Task: estimate the DFT-r2SCAN result for B$_2$Pt$_3$ (space group R$\bar{3}$c).
Answer: mean interband ε2 from 800 to 2500 nm 18

Task: estimate the DFT-r2SCAN result for Hf$_3$In$_2$Zn (space group P4/mmm).
Answer: mean interband ε2 from 800 to 2500 nm 38

Task: estimate the DFT-r2SCAN result for IrRu$_5$ (space group Cm).
Answer: mean interband ε2 from 800 to 2500 nm 39

Task: estimate the DFT-r2SCAN result for Cu$_2$Pt$_2$Ta (space group C2/m).
Answer: mean interband ε2 from 800 to 2500 nm 24

Q: What does DFT-r2SCAN give for Pt$_2$Sc$_3$Si$_4$ (space group C2/m)?
A: The mean interband ε2 from 800 to 2500 nm is 36.

Q: What does DFT-r2SCAN give for Ir$_4$Zr$_3$ (space group R$\bar{3}$)?
A: The mean interband ε2 from 800 to 2500 nm is 49.

Q: What does DFT-r2SCAN give for Ir$_5$V$_2$W (space group Pbam)?
A: The mean interband ε2 from 800 to 2500 nm is 78.

Q: What does DFT-r2SCAN give for LaYZn2In2 (space group P-3m1)?
A: The mean interband ε2 from 800 to 2500 nm is 27.

Q: What does DFT-r2SCAN give for AlLaPt$_2$ (space group Pnma)?
A: The mean interband ε2 from 800 to 2500 nm is 34.

Task: estimate the DFT-r2SCAN result for CrNb$_2$W (space group P4/mmm).
Answer: mean interband ε2 from 800 to 2500 nm 39

Task: estimate the DFT-r2SCAN result for Y2ZrNiCu2Al3 (space group Amm2).
Answer: mean interband ε2 from 800 to 2500 nm 30

Task: estimate the DFT-r2SCAN result for Al$_2$Ga$_4$La$_3$ (space group C2/m).
Answer: mean interband ε2 from 800 to 2500 nm 16

Q: What does DFT-r2SCAN give for Pd$_3$Zn (space group P6$_3$/mmc)?
A: The mean interband ε2 from 800 to 2500 nm is 38.

Task: estimate the DFT-r2SCAN result for Al$_4$AuCa$_2$Ga$_3$ (space group P$\bar{4}$m2).
Answer: mean interband ε2 from 800 to 2500 nm 24

Task: estimate the DFT-r2SCAN result for SiV$_2$ (space group Pnma).
Answer: mean interband ε2 from 800 to 2500 nm 43

Task: estimate the DFT-r2SCAN result for Al$_2$CoPt (space group P4/mmm).
Answer: mean interband ε2 from 800 to 2500 nm 14

Q: What does DFT-r2SCAN give for Sc3Hf5As8 (space group R-3m)?
A: The mean interband ε2 from 800 to 2500 nm is 9.3.

Q: What does DFT-r2SCAN give for Zr12ZnAl3 (space group P4/mmm)?
A: The mean interband ε2 from 800 to 2500 nm is 51.

Q: What does DFT-r2SCAN give for La2PtAl3 (space group P63/mmc)?
A: The mean interband ε2 from 800 to 2500 nm is 37.

Q: What does DFT-r2SCAN give for InPtRh$_2$Sc$_4$ (space group R$\bar{3}$m)?
A: The mean interband ε2 from 800 to 2500 nm is 30.

Q: What does DFT-r2SCAN give for Ge$_2$PPd$_6$ (space group P$\bar{6}$2m)?
A: The mean interband ε2 from 800 to 2500 nm is 26.

Q: What does DFT-r2SCAN give for face-centered cubic Li?
A: The mean interband ε2 from 800 to 2500 nm is 0.00.

Q: What does DFT-r2SCAN give for La$_3$NiPt$_2$Sn$_3$ (space group P$\bar{6}$2m)?
A: The mean interband ε2 from 800 to 2500 nm is 35.

Task: estimate the DFT-r2SCAN result for InSc$_2$Sn (space group P4/mmm).
Answer: mean interband ε2 from 800 to 2500 nm 19

Q: What does r²SCAN+rVV10 give for Y6MgSe8 (space group Fm-3m)?
A: The mean interband ε2 from 800 to 2500 nm is 1.4.

Task: estimate the DFT-r2SCAN result for LaYRh4Ge4 (space group P4/mmm).
Answer: mean interband ε2 from 800 to 2500 nm 29

Q: What does DFT-r2SCAN give for AsHfTa (space group Pnma)?
A: The mean interband ε2 from 800 to 2500 nm is 35.

Task: estimate the DFT-r2SCAN result for Ir$_2$MoNb (space group P4/mmm).
Answer: mean interband ε2 from 800 to 2500 nm 23

Q: What does DFT-r2SCAN give for Pd8Ga2Te (space group Immm)?
A: The mean interband ε2 from 800 to 2500 nm is 43.

Task: estimate the DFT-r2SCAN result for GaNbZr$_2$ (space group P4/mmm).
Answer: mean interband ε2 from 800 to 2500 nm 33

Task: estimate the DFT-r2SCAN result for GeScZr (space group I4/mmm).
Answer: mean interband ε2 from 800 to 2500 nm 24

Task: estimate the r²SCAN+rVV10 result for NbNiSe$_5$ (space group Cmcm).
Answer: mean interband ε2 from 800 to 2500 nm 22